a substrate-free HfO2 film with a thickness of 8 cation layers, cut parallel to the (011) plane of the polar Pca21 crystal (polar along c, added Cl⁻/H⁺ ion pairs at 1 per 37 Å² cell, anion on the positive face and cation on the negative) was studied in r2SCAN+rVV10 (remark: not checked against measurements), where its mean bond length of Cl bound to 1 cation (at the polarization's positive face) equals 2.35 Å, its mean Bader charge of Cl bound to 1 cation (at the polarization's positive face) equals -0.64 e, its average metal–oxygen bond distance for O bonded to 2 cations at the positively poled surface equals 1.97 angstrom, its average Bader charge of 2-fold coordinated O on the positive polar surface equals -1.25 e, its average metal–oxygen bond distance for O bonded to 3 cations at the positively poled surface equals 2.09 angstrom and its average Bader charge of 3-fold coordinated O on the positive polar surface equals -1.28 e.

Within r2SCAN+rVV10, P6_3mc ZnO ((0001) film, 0% biaxial strain, single-domain) (remark: not checked against measurements; may be wrong, to judge by measurements) is found to have a piezoelectric charge constant d33,f of a clamped film, perpendicular to the film plane of 5.95 pm/V.